Calculated properties

## TiTaS [Pmm2]
r2SCAN results
magnetization M: 0.00 Bohr magnetons per atom

## V2W8Mo2O35 [P-1]
DD-RSH-CAM with spin-orbit coupling results
theoretical DD-RSH-CAM Eg(min. direct) − Eg(fundamental): 0.22 eV

## hexagonal ThCu₂Zn₃ [P6/mmm, hexagonal]
r2SCAN results
cell volume per atom: 16.4 Å³ per atom

## cubic Tb₂CdS₄ [Fd3̄m, cubic]
HSE06 results
remark: 4f levels left out
theoretical minimum direct energy gap: 1.99 eV
theoretical band-gap energy (incl. SOC): 1.95 eV